{"formula": "Sn3As2Te2S4", "sg": "R-3m", "xc": "r²SCAN+rVV10", "stiffness matrix element C11 [GPa]": 99.8, "stiffness matrix element C12 [GPa]": 26.4, "stiffness matrix element C13 [GPa]": 27.2, "stiffness matrix element C33 [GPa]": 51.9, "stiffness matrix element C44 [GPa]": 26.0, "stiffness matrix element C14 [GPa]": -12.6}
{"formula": "orthorhombic C12H18AgN5O3S", "sg": "Pmn21, #31", "xc": "r²SCAN+rVV10", "principal EFG component Vzz at the Ag site [×10²¹ V/m²]": 10.0, "(Vxx − Vyy)/Vzz at the Ag site": 0.80, "principal EFG component Vzz at the S site [×10²¹ V/m²]": -1.79, "(Vxx − Vyy)/Vzz at the S site": 0.10, "unsigned quadrupole coupling constant (QCC) of S [MHz]": 3.00, "S NQR frequency ν_NQR (highest line) [MHz]": 1.50}
{"formula": "Na3PaNp2Se6", "sg": "C2/m", "case": "237Np Mössbauer spectrum", "xc": "r²SCAN+rVV10", "isomer shift (IS) at the Np site relative to NpAl2 [mm/s]": 22}
{"formula": "rhombohedral LaCoIr2Al4", "sg": "R-3m, #166", "xc": "r2SCAN", "⟨q_Bader⟩(La) [e]": 1.38, "⟨q_Bader⟩(Co) [e]": -1.00, "⟨q_Bader⟩(Ir) [e]": -3.68, "⟨q_Bader⟩(Al) [e]": 1.74}
{"formula": "Zr6NbBi2", "sg": "P-62m", "xc": "r2SCAN", "⟨q_Bader⟩(Zr) [e]": 0.88, "⟨q_Bader⟩(Nb) [e]": -1.91, "⟨q_Bader⟩(Bi) [e]": -1.69}
{"formula": "cinnabar-type mercury(II) selenide", "xc": "r²SCAN+rVV10", "principal EFG component Vzz at the Se site [×10²¹ V/m²]": -25.2, "(Vxx − Vyy)/Vzz at the Se site": 0.49}
{"formula": "Sr3CaPu2N6", "sg": "C2/m", "xc": "r²SCAN shifted to the HSE06 gap", "static refractive index n(0)": 2.67, "electronic part of the relative permittivity (εel)": 7.10, "n(589 nm)": 2.81, "long-wavelength birefringence": 0.416, "double refraction for 589 nm light": 0.283, "lowest photon energy with direct absorption coefficient α_dir ≥ 1 μm⁻¹ [eV]": 1.56}
{"formula": "Zr2Rh2Sn", "sg": "P4/mbm", "xc": "r2SCAN", "density of states at the Fermi energy [per eV per atom]": 0.45}
{"formula": "monoclinic FrGdMo2O8", "sg": "P2/c, #13", "xc": "r²SCAN+U", "energy above the convex hull [meV per atom]": 0.0, "calculated density [g/cm3]": 5.75, "formation energy E_f calculated with spin–orbit coupling (SOC) [eV/atom]": -2.517}
{"formula": "trigonal Na2BaPtH8", "sg": "P-3m1, #164", "xc": "r2SCAN", "electron density-of-states effective mass [m_0]": 1.0, "effective density of states in the conduction band at 300 K [cm^-3]": 2.7e+19, "energy offset of the second conduction band from the first [eV]": 1.72, "hole effective mass mp* [m_0]": 0.75, "DOS effective mass m*_DOS (holes) [m_0]": 1.1, "VB effective density of states at 300 K [cm^-3]": 3e+19}
{"formula": "Ba7SrCu7CoO24", "sg": "R3m", "xc": "r2SCAN", "μ_0M_s [T]": 0.13, "Fermi-level spin polarization [%]": -55}
{"formula": "monoclinic C8H16N2O6Zn", "sg": "P21/c, #14", "xc": "HSE06", "calculated lowest direct bandgap [eV]": 6.06, "calculated fundamental gap including spin–orbit effects [eV]": 5.97}
{"formula": "tetragonal MgCoSb", "sg": "P4/nmm, #129", "xc": "r2SCAN", "maximum spin moment within an atomic sphere [μ_B]": 1.04}
{"formula": "tetragonal FeNi2Ga3", "sg": "P4/mmm, #123", "xc": "r2SCAN", "Re εr at 633 nm wavelength": -0.71, "ε″(633 nm)": 17}
{"formula": "tetragonal Nd2BiO2", "sg": "I4/mmm, #139", "xc": "r2SCAN", "shear modulus G [GPa]": 33.2, "modulus of elasticity in tension [GPa]": 85.9, "Poisson's coefficient ν": 0.29, "calculated density [g/cm3]": 7.83, "modulus of hydrostatic compression [GPa]": 68.2, "universal anisotropy index (5G_V/GR + KV/KR − 6)": 0.53}
{"formula": "tetragonal Ni4PtCu15", "sg": "P4/mmm, #123", "xc": "r2SCAN", "heat of formation [eV/atom]": 0.0}